First-principles data

At the r2SCAN+rVV10 level, a Cl atom (in Cl2Hf; bonded to Hf, and to Ta of the surface; one of 2 alike) of reacted HfCl4 (split into Cl2Hf (on Ta) and 2 × Cl (on Ta)) on bare θ-TaN(0001), ending in Ta (coverage 1.12 per nm²) (remark: the surface is metastable, as it has a lower form; other products may be lower) shows a bond length Cl-Hf of 2.47 Å, a bond length Cl-Ta (to the surface) of 2.68 Å and a height above the adsorbate-free surface's top heavy atom of 2.8 Å.
According to r2SCAN+rVV10, a Cl atom (in Cl2Hf; bonded to Hf, and to Hf of the surface) of the adsorbed product of the step O-H* + O-HfCl3* → (O)2HfCl2* + HCl (earlier: HfCl4 binds at O-H and loses Cl as HCl) on a-HfO2 (6.7 OH/nm²) (coverage 0.84 per nm²) (remark: one small patch, and a learned potential made the glass; the product may have lower forms) has a bond length Cl-Hf of 2.57 Å, a bond length Cl-Hf (to the surface) of 2.71 Å and a height above the adsorbate-free surface's top heavy atom of -0.6 Å.
According to r2SCAN+rVV10, a Cl atom (bonded to Hf; one of 4 alike) of intact adsorbed HfCl4 on Ge(100)-(2×1) with every dimer capped by one OH and one H, the OH groups aligned on one side of the row (coverage 0.78 per nm²) (remark: at best metastable, as a reacted form is lower) has a bond length Cl-Hf of 2.40 Å and a height above the adsorbate-free surface's top heavy atom of 2.3 Å.
At the r2SCAN+rVV10 level, a Cl atom (bonded to Hf, and to Si of the surface) of intact adsorbed HfCl4 on (2×2) adatom and rest-atom reconstruction of bare Si(111) (coverage 0.65 per nm²) (remark: the real surface's full reconstruction is left out; partly dissociated, with a bond stretched by over 18%; at best metastable, as a reacted form is lower) shows a bond length Cl-Hf of 2.72 Å, a bond length Cl-Si (to the surface) of 2.25 Å and a height above the adsorbate-free surface's top heavy atom of 2.2 Å.